Task: estimate the r2SCAN+rVV10 result for spinel Co2O4Ti [Fd-3m].
Answer: net magnetic moment μ 0.0 μB per atom

Task: estimate the PBE result for B6CaNb2 [P6/mmm].
Answer: shear modulus G 216 GPa and Young's modulus (Y) 493 GPa

Task: estimate the r2SCAN result for Be4NbNi [Cmmm].
Answer: mass density 5.23 g/cc, formation energy with respect to competing phases 62 meV atom⁻¹, atomization energy per atom 4.65 eV per atom and N(EF) 0.38 per eV per atom

Q: What does an independent-particle absorption spectrum (r2SCAN, shifted to HSE06's gap) give for PdGeF8 [C2] (gap: HSE06, wavelength: 589, thickness: 500)?
A: The calculated energy of the absorption threshold above the fundamental gap is 0.43 eV, the spread in the absorption edge across light polarizations is 0.14 eV, the linear absorption coefficient at a wavelength of 589 nm is 0.00 per μm, the theoretical maximum solar cell efficiency for a film 500 nm thick is 2.1 %, the index of refraction at 589 nm is 1.76 and the optical birefringence at 589 nm is 0.045.

Q: What does r2SCAN give for CrMnO4Rb2 [I-4]?
A: The volume per atom is 17 Å³/atom.

Q: What does HSE06 give for CaHfO3 [R3c]?
A: The calculated band gap Eg is 6.4 eV.

Q: What does PBE give for BNb2Si2Ta3 [Fmmm]?
A: The mass density is 10.87 g/cc, the formation energy with respect to competing phases is 30 meV atom⁻¹, the atomization energy per atom is 7.36 eV per atom and the N(EF) is 0.22 per eV per atom.

Task: estimate the PBE result for PtRe3 [P63/mmc].
Answer: B0 328 GPa

Task: estimate the PBE result for Cu2LiMgP2 [P-3m1].
Answer: mass density 4.26 g/cc, formation energy with respect to competing phases 71 meV atom⁻¹, atomization energy per atom 3.23 eV per atom and N(EF) 0.53 per eV per atom

Q: What does r2SCAN+D4 give for Bi5La3O8Te4 [P4mm]?
A: The volume per atom is 21 Å³/atom.

Task: estimate the diffusion Monte Carlo on cohesion (with LDA's fixed nodes) result for AsCaO4Rb [Cmcm].
Answer: DMC cohesive energy 4.69 eV per atom

Q: What does r2SCAN+U give for KO4TlV [P-3m1] (spin-unpolarized)?
A: The mass density is 5.24 g/cc.